- Pca2_1 Hf0.5Zr0.5O2 (011) slab in vacuum (8 cation layers), polar c axis, alternating Hf/Zr planes, 3 × (O → NH) per 37 Å² surface cell on each side: r2SCAN+rVV10 (remark: not checked against measurements; it may have no barrier to the lower form; sensitive to the arrangement of H; only metastable; the k-mesh can miss a band edge) electron affinity (from the bulk band edge, polarization's positive face) 0.41 eV, electron affinity (from the bulk band edge, polarization's negative face) 1.16 eV